compound; symmetry; case; theory; remark; avg. 1NN radial relaxation around the defect (+ outward, − inward) [Å]; maximum atomic displacement in the host lattice [Å]
LaZnRhGe2; I-4m2; neutral missing germanium atom, 25-atom host supercell; r2SCAN meta-GGA; -; -0.388; 1.796
HfZr3NbN5; I4mm; neutral missing hafnium atom, 50-atom host supercell; r2SCAN meta-GGA; doubtful: the cells may differ in a second way, such as a distortion that only some of them made, so their differences needn't come from the stated change; 0.092; 0.161
SnSSe; C2; neutral Sn-on-Se antisite, 36-atom cell; DFT (PBEsol); -; -0.202; 0.384
RuAsO4; I41md; neutral missing ruthenium atom, 24-atom host supercell; r2SCAN meta-GGA; -; 0.061; 0.114
Ca3YNi8; Cm; neutral missing calcium atom (next to 3 Ca, 12 Ni and 1 Y), 36-atom host supercell; r2SCAN meta-GGA; -; -0.048; 0.571
Mg2TiPd9; P4/mmm; neutral titanium antisite on the palladium site (site 1 of 4), 48-atom host supercell; r2SCAN meta-GGA; -; -0.002; 0.172
AuCuSn3; P-1; neutral Au-on-Cu antisite, 30-atom cell; DFT (PBEsol); -; 0.087; 0.255
NbWS4; R3m; neutral niobium antisite on the tungsten site (site 1 of 2), 36-atom host supercell; r2SCAN+D3(BJ); -; 0.037; 0.046
CaSc2Zn9; C2/m; neutral missing zinc atom (site 1 of 4), 36-atom host supercell; r2SCAN meta-GGA; -; -0.089; 0.095
Mg6NiO8; Fm-3m; neutral missing oxygen atom (5-fold site), 60-atom host supercell; r2SCAN meta-GGA; -; 0.073; 0.231
ordered Cd0.5Hg0.25Zn0.25S; P1; neutral missing sulfur atom (next to 3 Cd and 1 Zn), 32-atom host supercell; r2SCAN meta-GGA; -; -0.276; 0.572
ScHf2Co4Si4; C2/m; neutral scandium antisite on the hafnium site, 33-atom host supercell; r2SCAN meta-GGA; -; 0.003; 0.024
Zr7In; Fm-3m; neutral zirconium antisite on the indium site, 32-atom host supercell; r2SCAN meta-GGA; -; 0.032; 0.032
CuFe2Ge2; Pmma; neutral missing copper atom, 30-atom host supercell; DFT (PBEsol); doubtful; -0.038; 0.091
Sc3GaO; P63/mmc; neutral O vacancy, 30-atom cell; r2SCAN meta-GGA; -; 0.015; 0.077
ordered In0.6Ga0.4N; R3m; neutral gallium antisite on the indium site (site 2 of 3), 30-atom host supercell; r2SCAN meta-GGA; -; -0.157; 0.172
CaCoPdGe2; I-4m2; neutral germanium antisite on the palladium site, 25-atom host supercell; DFT (PBEsol); -; 0.038; 0.043
ScZr3Zn8; P3m1; neutral zinc antisite on the zirconium site (next to 3 Sc, 12 Zn and 1 Zr), 36-atom host supercell; r2SCAN meta-GGA; -; -0.001; 0.182
In6N5As; P3m1; neutral missing indium atom (site 3 of 6), 36-atom host supercell; r2SCAN meta-GGA; -; 0.406; 0.704
Pd3CuO6; R3; neutral copper antisite on the palladium site (site 1 of 3), 40-atom host supercell; r2SCAN meta-GGA; -; -0.011; 0.145
YZr2Cu9; R-3m; neutral Y-on-Zr antisite, 36-atom cell; r2SCAN meta-GGA; -; 0.034; 0.197
ordered In0.5Al0.5P0.25As0.75; P-4m2; neutral phosphorus antisite on the indium site, 32-atom host supercell; HSE06 hybrid DFT; -; -0.087; 0.092
Ca3La5Se8; R-3m; neutral calcium antisite on the selenium site (next to 3 Ca and 3 La), 32-atom host supercell; r2SCAN meta-GGA; -; 0.193; 0.423
LuFe2; P63/mmc; neutral missing iron atom (site 1 of 2), 36-atom host supercell; DFT (PBEsol); -; 0.038; 0.045
Mn2FeGe3; Cmmm; neutral Ge vacancy (site 1 of 2), 36-atom cell; r2SCAN meta-GGA; -; 0.010; 0.053
Sc2MoAl3; R-3m; neutral Sc-on-Al antisite, 24-atom cell; r2SCAN meta-GGA; -; 0.051; 0.068
Ga5Al2As7; I-4m2; neutral missing arsenic atom (site 1 of 4), 28-atom host supercell; DFT (PBEsol); -; -0.169; 1.018
FeRh4ZnIn2; P4/mmm; neutral missing indium atom (site 1 of 2), 32-atom host supercell; r2SCAN meta-GGA; -; -0.086; 0.086
K3ReC4N4O2; P-1; neutral missing carbon atom (site 2 of 2), 28-atom host supercell; HSE06 hybrid DFT; -; -1.111; 1.126
RuCo6Cu5; Pm; neutral missing copper atom (next to 4 Co and 8 Cu), 48-atom host supercell; r2SCAN meta-GGA; -; -0.028; 0.059
La2Ir4CuAs3; P-4m2; neutral arsenic antisite on the iridium site (site 2 of 3), 40-atom host supercell; r2SCAN meta-GGA; -; 0.160; 0.421
NaSr2InBr6; R3; neutral missing strontium atom (site 1 of 2), 30-atom host supercell; HSE06 hybrid DFT; -; 0.191; 0.755